Calculated properties

Calculations on monoclinic Rh<sub>3</sub>Nb<sub>4</sub>B<sub>6</sub> (Cc) with r2SCAN yield a net moment of 0.00 μB/atom.

Calculations on tetragonal FeMn<sub>3</sub> (P4/mmm) with r2SCAN yield a net moment of 1.24 μB/atom.

With r2SCAN, we obtain for hexagonal Be<sub>4</sub>SiN<sub>4</sub> (P6<sub>3</sub>mc) a net moment of 0.00 μB/atom.

Calculations on monoclinic Al<sub>3</sub>ScO<sub>6</sub> (P2<sub>1</sub>/c) with r2SCAN yield a net moment of 0.00 μB/atom.

Calculations on Ni3Cu3Te (Amm2) with r2SCAN (remark: the magnetic order is undecided) yield a net moment of 0.08 μB/atom.

Calculations on cubic Pd<sub>3</sub>FeB (Pm-3m) with r2SCAN yield a net moment of 0.00 μB/atom.

With r2SCAN, we obtain for rhombohedral GaCaSb<sub>2</sub> (R-3m) a net moment of 0.00 μB/atom.

Calculations on tetragonal Tl<sub>2</sub>BeGeSb<sub>4</sub> (I-4) with r2SCAN yield a net moment of 0.00 μB/atom.